Q: What does HSE06 give for the V_P–H_i complex in cubic indium phosphide [F-43m, no. 216] (charge +1, spin 1/2, about Cs symmetry, nucleus: In with 3 P at 2.56 to 2.60 Å, with the most spin) (remark: this charge is never the stable one; the isotropic part lacks core polarization)?
A: The A(¹¹⁵In) principal value (smallest in magnitude) is 2545 MHz, the principal ¹¹⁵In hyperfine coupling constant of intermediate magnitude is 2549 MHz and the largest-magnitude principal component of the indium-115 hyperfine interaction is 2907 MHz.

Q: What does HSE06 give for the Mo_In–F_i complex in bixbyite indium oxide (charge +1, spin 1/2, on the In site with 6 O at a mean 2.19 Å, about C1 symmetry, nucleus: In with 6 O at 2.13 to 2.22 Å, 3.42 Å from the atom with the most spin) (remark: the isotropic part lacks core polarization)?
A: The A(¹¹⁵In) principal value (smallest in magnitude) is 131 MHz, the principal ¹¹⁵In hyperfine coupling constant of intermediate magnitude is 131 MHz and the largest-magnitude principal component of the indium-115 hyperfine interaction is 137 MHz.